Computed values

Within vdW-DF-cx, Mg3Pd4Cd2 in P-3m1, no. 164 is found to have a DOS within ~0.2 eV of E_F of 0.349 states/eV per atom.
Sr2CdAl7 in P-4m2, no. 115 was studied in OFR2, where its DOS within ~0.2 eV of E_F equals 0.212 states/eV per atom.
Within DFT-HSE06, Mo2B in P-31m, no. 162 is found to have a DOS within ~0.2 eV of E_F of 0.346 states/eV per atom.
Within DFT-PBEsol, Mn3Cu in Pmmn, no. 59 (remark: doubtful) is found to have a DOS within ~0.2 eV of E_F of 1.047 states/eV per atom, a spin polarisation in the vicinity of the Fermi level of 17.34 % and a highest spin magnetic moment among all atomic sites of 1.201 μB.